Calculated properties

Crystal, System, Theory, Remark, BE(Ga 2p3/2) relative to E_vac of the surface prior to adsorption (single-line experimental calibration) [eV]
"bare, unpassivated (110) GaAs", "surface Ga atom (bonded to 3 As, and to C of the adsorbate; 0.2 Å below the adsorbate-free surface's top heavy atom) beside intact adsorbed AlEt3, at a coverage of 0.74/nm²", PBEsol ΔSCF on r2SCAN+rVV10 geometries, "its lab check passed, but had no case like this; partly dissociated, with a bond stretched by over 18%; its calibration, in a metal, may not carry over", 1121.27
bare β-Ga2O3(010), "Ga atom (in C2H6Ga; bonded to 2 C, and to 2 O of the surface) of reacted GaMe3 (split into C2H6Ga (on O) and CH3 (on Ga)), coverage 0.73 per nm²", PBEsol ΔSCF on r2SCAN+rVV10 geometries, "its lab check passed, but had no case like this; the surface is metastable, as it has a lower form; its calibration, in a metal, may not carry over; other products may be lower", 1122.77
"bare, unpassivated (110) In0.5Ga0.5As", "surface Ga atom (bonded to 3 As, and to As of the adsorbate; 0.6 Å below the adsorbate-free surface's top heavy atom) beside intact adsorbed AsH3, at a coverage of 0.69/nm²", r2SCAN ΔSCF on r2SCAN+rVV10 geometries, "its lab check passed, but had no case like this; the alloy is an ordered stand-in; its calibration, in a metal, may not carry over", 1121.90
clean monoclinic HfO2(001) slab, "Ga atom (bonded to 3 C, and to O of the surface) of intact adsorbed GaMe3, at a coverage of 0.95/nm²", HSE06 ΔSCF on r2SCAN+rVV10 geometries, "its lab check passed, but had no case like this; the surface is metastable, as it has a lower form; its calibration, in a metal, may not carry over", 1122.13